| formula | system | theory | remark | average atoms-in-molecules (AIM) charge per cation in cation layer 7 [e] | average atoms-in-molecules (AIM) charge per cation in cation layer 8 [e] |
|---|---|---|---|---|---|
| parallel-plate capacitor of wurtzite-type AlN(0001) with both Pt(111) plates grounded | 8 cation planes thick, fcc Pt strained to fit the film, abrupt single-domain model, with 1/3 N added for each outermost cation at its top interface, polarized away from the top interface, planes counted from the interface that the polarization points away from | r²SCAN+rVV10 | not checked against measurements; an electrode reconstructed | 2.40 | 2.35 |
| parallel-plate capacitor of wurtzite-type Al0.67Sc0.33N(0001) with both Al(111) plates grounded | 8 cation planes thick, ordered alloy with zigzag chains of the rarer cation, fcc Al strained to fit the film, abrupt single-domain model, polarized from bottom to top, with one N vacancy in the layer of cation plane 2 from the bottom, one per 55 Å², neutral cell, planes counted from the interface that the polarization points away from | r²SCAN+rVV10 | not checked against measurements; an electrode reconstructed | 2.23 | 2.05 |
| a shorted capacitor of polar (Pca21) ZrO2 (001) between Mo(110) electrodes | 8 cation planes thick, bcc Mo strained to fit the film, abrupt single-domain model, polarization counted from cubic fluorite, with 1 O added for each outermost cation at its top interface, polarized away from the top interface, planes counted from the interface that the polarization points away from | r²SCAN+rVV10 | not checked against measurements | 2.67 | 2.26 |
| short-circuited RuAl(110)/Hf0.5Zr0.5O2(001)/RuAl(110) capacitor with a ferroelectric Pca2_1 film | 8 cation planes thick, ordered alloy, CsCl-type RuAl strained to fit the film, abrupt single-domain model, polarization counted from cubic fluorite, with 1/2 O removed for each outermost cation at its top interface, polarized toward the top interface, planes counted from the interface that the polarization points away from | r²SCAN+rVV10 | not checked against measurements | 2.66 | 2.19 |